CsYSnCl6 (P312), -2.25% biaxial strain in the (0001) plane, other dimensions held by PET-OMAD-S (machine-learned potential) => energy relative to the unstrained cell 4.913 meV/atom, mean in-plane stress, positive in tension -1.011 GPa